DFT results

| compound | symmetry | theory | result |
|---|---|---|---|
| Y₃CuSi₂ | #62 | r2SCAN | ρλ product along the least favorable axis 69.8 ×10⁻¹⁶ Ω m² |
| Ca3C3Se | Cmmm | r2SCAN | mean Bader basin volume V_Bader of Ca 14.6 Å^3; mean Bader basin volume V_Bader of C 20.4 Å^3; mean Bader basin volume V_Bader of Se 42.2 Å^3 |
| AlTi₄N₂S | #187 | r2SCAN | modulus of rigidity 120 GPa; Young's modulus of elasticity 292 GPa; ν 0.22; theoretical density 4.58 g/cm^3; bulk modulus 172 GPa; universal anisotropy index A^U 0.11 |
| K₄Pu₃HfTe₈ | #166 | r2SCAN+rVV10 | electronic density of states at the Fermi level N(EF) 0.53 per eV per atom |
| Ba₃Gd₂IrO₉ | #164 | r2SCAN | closest Ir–O contact distance 1.93 Å; closest Gd–O contact distance 2.18 Å; closest Ba–O contact distance 2.93 Å |
| Rb₂ZnBiH | #11 | r2SCAN+rVV10 | EFG tensor eigenvalue Vzz for Zn 14.7 ×10²¹ V/m²; zinc electric field gradient (EFG) asymmetry parameter 0.16; magnitude of CQ(Zn) 43.3 MHz; highest zero-field quadrupole resonance frequency of the Zn nuclei 12.9 MHz; EFG tensor eigenvalue Vzz for Bi 28.3 ×10²¹ V/m²; bismuth electric field gradient (EFG) asymmetry parameter 0.51 |
| Dy₂Fe₁₇C₃ | #166 | r2SCAN | total magnetic moment without the 4f contribution 41.85 μB per formula unit; non-4f contribution to the magnetisation 1.78 T; percent spin polarization at the Fermi level excluding 4f moments 37 |
| Ni2ZnSi | Fm-3m | r2SCAN | wavelength of the dip in reflectivity 530 nm; reflectance at the dip 29 % |
| Na₂PuSnTe₄ | #10 | r2SCAN+rVV10 | plutonium 6d occupation number per atom 2.2; plutonium 5f occupation number per atom 5.3; normalized first moment of the occupied Pu 5f projected density of states about EF -0.86 eV; tin 5s occupation number per atom 1.7; normalized first moment of the occupied Sn 5s projected density of states about EF -6.22 eV; tin 5p occupation number per atom 2.0 |
| Tl3Ce3ZrSe8 | R-3m | r2SCAN+rVV10 | net magnetization 0.20 Bohr magnetons per atom |
| Sr₈PdPtAu₂ | #10 | r2SCAN | mean Bader basin volume V_Bader of Sr 29.9 Å^3; mean Bader basin volume V_Bader of Pd 58.1 Å^3; mean Bader basin volume V_Bader of Pt 58.0 Å^3; mean Bader basin volume V_Bader of Au 62.4 Å^3 |
| C₃₂H₂₆CoF₆N₄O₆ | #2 | r2SCAN+rVV10 | EFG tensor eigenvalue Vzz for Co 11.5 ×10²¹ V/m²; cobalt electric field gradient (EFG) asymmetry parameter 0.72; magnitude of CQ(Co) 117 MHz; highest zero-field quadrupole resonance frequency of the Co nuclei 23.6 MHz |
| Mg₆Pd | #63 | r2SCAN | ε1 at 633 nm -24; imaginary part of the relative permittivity at 633 nm 15 |
| NaInTe₂ | #140 | r2SCAN+rVV10 | theoretical minimum direct band gap 1.11 eV; bandgap calculated with spin–orbit coupling (SOC) 0.88 eV |
| CsBa2Ta3O10 | P4/mmm | HSE06 | theoretical minimum direct band gap 3.81 eV; bandgap calculated with spin–orbit coupling (SOC) 3.40 eV; theoretical Eg^dir (with SOC) 3.72 eV |
| AlGe | #44 | r2SCAN | ⟨ε2^inter⟩ (800–2500 nm) 3.5 |